When carbon substituting for aluminum in tetragonal HfAl₃ (I4/mmm, tetragonal) (Al on 2b sites, Al3Ti prototype (D0_22)) is calculated with DFT-r2SCAN (remark: not checked against measurements), the relative formation energy of C (most stable site = 0) under extreme Al-rich conditions, at which a native defect forms at no energy cost is 1.67 eV, the relative formation energy of C (most stable site = 0) under extreme Hf-rich conditions, at which a native defect forms at no energy cost is 0.86 eV and the relative formation energy of C (most stable site = 0) at chemical potentials midway between the two limits is 1.26 eV. We ran r2SCAN ΔSCF on r2SCAN+rVV10 geometries on a Mo atom (in Cl3MoO; bonded to O and 3 Cl, and to 2 W of the surface) of the adsorbed product of the step MoOCl4 → MoOCl3* + Cl* on bare W(110) (coverage 0.88 per nm²) (remark: its lab check passed, but had no case like this; not fully relaxed in its magnetic state; its calibration, in a metal, may not carry over; the product may have lower forms; less sure for a transition metal in a compound) and found that its binding energy of the Mo 3d5/2 photoemission line (zero at the Fermi level, calibrated using one measured line) is 227.92 eV. When gaseous Ru(Me-amd)(CO) (name: carbonyl(N,N'-dimethylacetamidinato)ruthenium) is calculated with ωB97X-D3(BJ), the length of the shortest bond between central Ru and ligand N is 2.009 angstrom, the longest Ru–N distance from the central atom to a ligand is 2.147 angstrom, the distance between the central Ru atom and a coordinating C atom is 1.843 angstrom, the smallest angle subtended at ruthenium by its carbon and nitrogen neighbours is 100 degrees, the maximum C-Ru-N angle is 163 degrees and the N–Ru–N angle is 63 degrees. We ran harmonic transition-state theory on optB88-vdW//rev-vdW-DF2 on surface decomposition of SiI₂CH₃* to SiICH₃* + I* on the Si termination of NbSi₂(10-12) (remark: the same calculation in rev-vdW-DF2 missed its lab check on barriers) and found that its log10(k_f/s⁻¹) at 200 °C is 11.6, its log10(k_f/s⁻¹) at 300 °C is 11.8, its log10(k_f/s⁻¹) at 400 °C is 11.9 and its log₁₀(k_−1/s⁻¹), reverse step, per site with θ = 1 for each reacting adsorbate, T = 300 °C is 7.8. We ran PBE0-D3(BJ)//ωB97X-D3(BJ) on the gas-phase reaction e + Fe(OH)₂ → OH⁺ + Fe(OH) + 2e (remark: not checked against measurements; a ground state's spin is unsure) and found that its thermodynamic energy threshold E_thr at 0 K is 17.40 eV. When interstitial molecular N₂ in amorphous In₂O₃ (next to a cavity, relaxed structure at charge 0: N₂ molecule bound to In through one N at 2.58 Å, other N not metal-bound, E_F at CBM, vs. N₂(g)) is calculated with HISS (remark: a learned potential made the glass; not checked against measurements; without dispersion; one site in one model; includes a lasting rearrangement of the glass), the E_form, charge state 0 is 1.38 eV. When the gas-phase ligand-exchange reaction MoO₂I₂ + Al(CH₃)₃ → MoO₂(CH₃)I + Al(CH₃)₂I is calculated with transition-state theory with Eckart tunneling on PW6B95-D3(BJ)//ωB97X-D3(BJ) (remark: not checked against measurements; overstated, as the saddle lies below the reactants), the log10 of the bimolecular rate constant in cm³/(molecule·s) at 100 °C (high-pressure limit) is -10.2, the log10 of the bimolecular rate constant in cm³/(molecule·s) at 200 °C (high-pressure limit) is -11.2, the log10 of the bimolecular rate constant in cm³/(molecule·s) at 300 °C (high-pressure limit) is -11.9 and the log10 of the bimolecular rate constant in cm³/(molecule·s) at 400 °C (high-pressure limit) is -12.4. We ran transition-state theory on r2SCAN+rVV10 on the reaction Ru(tmm)(CO)3 → Ru(tmm)(CO)2* + CO* (Ru(tmm)(CO)3 = tricarbonyl(trimethylenemethane)ruthenium) at a full inhibitor layer of 1-octanethiol (bound by OctSH → C8H17S* + ½ H2; 6.1 per nm²), less one molecule per cell, on bare copper(111) (1.48 nm² supercell, gas pressure 10 Pa) (remark: not checked against measurements; a higher saddle may lie on the way; an unconfirmed saddle; the inhibitors move aside, over an unknown barrier; the product can fall back, so it assumes a further step that takes 1 s; with estimated vibrations) and found that its log10(r_net / s⁻¹) per site at 150 °C, competing reactions neglected is -38.8, its log10(r_net / s⁻¹) per site at 250 °C, competing reactions neglected is -33.9 and its log10(r_net / s⁻¹) per site at 350 °C, competing reactions neglected is -30.5. When gaseous Co(tBu-dad) (name: (1,4-di-tert-butyl-1,4-diazabutadiene)cobalt) is calculated with binary-encounter-Bethe (BEB) theory on Hartree-Fock orbitals with an ωB97M-V threshold (remark: not checked against measurements; its ionization threshold is unsure; Hartree-Fock's electronic state may differ from DFT's; a ground state's spin is unsure), the electron collisional ionisation rate coefficient in a Maxwellian plasma with kT_e = 2 eV is 2.7e-15 m³/s, the electron collisional ionisation rate coefficient in a Maxwellian plasma with kT_e = 3 eV is 1.1e-14 m³/s, the electron collisional ionisation rate coefficient in a Maxwellian plasma with kT_e = 5 eV is 5e-14 m³/s and the electron collisional ionisation rate coefficient in a Maxwellian plasma with kT_e = 10 eV is 2.2e-13 m³/s. We ran r2SCAN+rVV10 on tetragonal (P42/nmc) Hf0.5Zr0.5O2 with Ge on 6.25% of the cation sites and uncompensated vacancies on 1.56% of the O sites (stress-free, one quasi-random Hf15Zr15Ge2O63 cell) (remark: the tetragonal cell is distorted, and is tetragonal only on average) and found that its effective coordination of Ge atoms is 3.5, its mean bond distance of Ge to its bonded neighbours is 1.862 angstrom, its effective coordination of Hf atoms is 6.4, its mean bond distance of Hf to its bonded neighbours is 2.124 angstrom, its effective coordination of Zr atoms is 6.5 and its mean bond distance of Zr to its bonded neighbours is 2.141 angstrom. We ran HSE06 + one-dimensional multiphonon theory on a niobium interstitial in c-silicon (μ_tot(q = +2) = 3 μB, μ_tot(q = +1) = 2 μB) (remark: such values missed their lab check badly, and real capture can be far faster) and found that its direct nonradiative multiphonon hole capture cross section at T = 300 K, initial charge state +1 is 1.2e-17 cm², its direct nonradiative multiphonon hole capture cross section at T = 150 K, initial charge state +1 is 2.9e-18 cm², its direct nonradiative multiphonon hole capture cross section at T = 450 K, initial charge state +1 is 2.5e-17 cm², its hole trapping coefficient at 300 K via direct multiphonon emission, trap charge state +1 prior to capture is 1.9e-10 cm³/s and its apparent activation energy E_σ for hole capture at charge +1, from the cross-section near 300 K is 0.05 eV. When alpha-Rh₂As (DFT-r2SCAN optimised crystal structure) is calculated with r2SCAN + Boltzmann transport with a constant mean free path (remark: this method missed its lab check), the ordinary R_H at 295 K (low-field limit, negative if electron-like) is 2.76 ×10⁻¹⁰ m³/C. When *Al(CH₃O)(CH₃) → *Al(CH₃O) + *CH₃ on the Al-terminated (110) facet of Al₃Ta is calculated with rev-vdW-DF2, the Al-C separation at the saddle point for the dissociating bond is 2.55 angstrom, the ν‡ (magnitude of the imaginary frequency, fixed slab) is 89 cm^-1, the total net Bader charge of the adsorbed species in the TS geometry is -0.76 e and the ZPE difference between transition state and initial state is -0.03 eV. When a pair of neutral Al and Pt atoms in vacuum (energetically most favorable electronic state identified) is calculated with scalar-relativistic r2SCAN, the energy of the second-lowest electron configuration found relative to the lowest at r = 0.25 Å is 0.29 eV, the energy of the second-lowest electron configuration found relative to the lowest at r = 0.35 Å is 0.78 eV, the energy of the second-lowest electron configuration found relative to the lowest at r = 0.4 Å is 0.92 eV, the energy of the second-lowest electron configuration found relative to the lowest at r = 0.45 Å is 0.61 eV, the energy of the second-lowest electron configuration found relative to the lowest at r = 0.5 Å is 0.27 eV and the energy of the second-lowest electron configuration found relative to the lowest at r = 0.7 Å is 0.91 eV. When the sixth transition state in the aqueous cleavage of the Si-N bond of SiH(NH2)2-NHSiH3 (a cluster model of hydrogen-rich nitride or polysilazane) by acid hydrolysis with H3O⁺ (3 further explicit waters, etchant at 1 mol/L, associative path; at this point: Si-N breaks) is calculated with B3LYP-D4/C-PCM, the Si–N distance to the leaving group is 2.687 angstrom and the magnitude of the imaginary frequency ν‡ is 68 cm^-1. When aluminum substituting for boron in cubic BN (boron nitride) (F-43m, cubic) (neutral charge state) is calculated with PBEsol (partly with r2SCAN force constants) + T-matrix and Boltzmann transport (remark: the same calculation in r2SCAN missed its lab check), the defect concentration giving Δκ_L/κ_L,0 = −10% at 300 K is 5.7e+18 per cm³ and the defect concentration giving Δκ_L/κ_L,0 = −50% at 300 K is 1.2e+20 per cm³. We ran r2SCAN+rVV10//rev-vdW-DF2 on the reaction TiNF2* → TiF2* + N* on N/Ti-terminated TiN(100) (remark: this method puts whole depositions too far uphill) and found that its surface reaction energy ΔE, each adsorbate in its own cell is 2.71 eV. We ran rev-vdW-DF2 on NO on Al-terminated γ-TiAl(110) and found that its shortest N-Al distance (adsorbate N, surface Al) is 1.92 angstrom, its shortest N-Ti distance (adsorbate N, surface Ti) is 1.97 angstrom, its shortest O-Al distance (adsorbate O, surface Al) is 1.88 angstrom, its shortest O-Ti distance (adsorbate O, surface Ti) is 2.14 angstrom and its d(N–O) in the adsorbate is 1.44 angstrom. When Cu on Al's site in zinc-blende AlP (F-43m) (charge -2) is calculated with DFT-r2SCAN, the Cu–P distance to the 4 nearest P neighbors is 2.30 angstrom and the stretching force constant between copper and each of its 4 nearest phosphorus atoms is 3.6 eV/Å². When interstitial H in amorphous In-Ga-Zn oxide (In:Ga:Zn = 3:1:1) (charge +1, as a hydroxyl whose O is bonded to In at 2.12 Å, In at 2.31 Å, with the next O 1.87 Å from H) is calculated with DFT-r2SCAN (remark: a learned potential made the glass; this method's wavenumbers just missed their lab check), the harmonic vibrational frequency of the O-H stretch is 3439 cm^-1, the interatomic distance of the O–H bond is 0.979 angstrom and the QTAIM charge of H is 0.58 e. We ran DFT-r2SCAN on an O atom (bonded to 3 Ga; 3.49 Å from the defect) at interstitial H (charge -1; as a hydroxyl; nearest metals Ga at 2.2 Å, Ga at 2.7 Å, Ga at 3.0 Å, Ga at 3.2 Å and Ga at 3.3 Å) in amorphous Ga2O3 (remark: not checked against measurements; a learned potential made the glass; metals trap two of the electrons, and in HSE06 such forms are almost never as stable as charge +1; includes a lasting rearrangement of the glass; without the cell's charged background, about 0.2 eV higher per unit of positive charge; with the core hole its sign may differ) and found that its initial-state O 1s binding energy relative to the average for oxygen in the defect-free film is 0.28 eV and its initial-state ΔBE(O 1s) vs. the same atom without the defect is 0.18 eV. We ran ωB97M-V//ωB97X-D3(BJ) on gaseous HfMe(NMe2) (name: (dimethylamido)(methyl)hafnium) (remark: the spin-orbit correction may lower a closed shell slightly too much) and found that its cation relaxation energy (E_relaxed − E_neutral geometry) is -0.22 eV. We ran DD-PBE0 on HSE06 geometries on the fluorine–fluorine complex (Fᵢ–F_O) in baddeleyite-type hafnium oxide (charge -1, spin 1/2, on the O site with 3 Hf at a mean 2.08 Å, about C1 symmetry, nucleus: Hf with 7 O at 2.04 to 2.21 Å, 4.06 Å from the atom with the most spin) (remark: hardly checked against measurements for such a metal; the orbital term is left out, and may be large; the isotropic part lacks core polarization) and found that its ¹⁷⁷Hf isotropic hyperfine parameter a_iso is 21.7 MHz and its dipolar ¹⁷⁷Hf hyperfine coupling constant T (A∥ = a_iso + 2T) is -0.80 MHz. We ran r2SCAN with half a core hole on an O atom (neighbours Ga at 1.81 Å (which has 4 O), Ga at 1.87 Å (4 O), Ga at 1.91 Å (4 O); 2.42 Å from the defect) at an O vacancy (charge +2; the missing O was bonded to 2 In and 2 Ga; nearest metals Ga at 2.3 Å, In at 2.3 Å, Ga at 2.6 Å, In at 2.6 Å and In at 3.4 Å) in In-Ga-Zn oxide (amorphous, 4:2:3 metal atomic ratio) (1 eV smearing, energy calibration from the experimental ZnO peak position) (remark: such values missed their lab check; a learned potential made the glass) and found that its O K-edge onset energy (σ = 0.25 Mb) is 533.24 eV, its O K-edge absorption centroid position in the 528–548 eV window is 539.36 eV, its location of the 1st of 3 maxima in the O K-edge absorption cross-section is 536.3 eV, its energy of the 2nd of 3 maxima in the oxygen K-edge X-ray absorption spectrum is 538.1 eV and its position of the 3rd of 3 oxygen K-edge X-ray absorption peaks is 546.7 eV.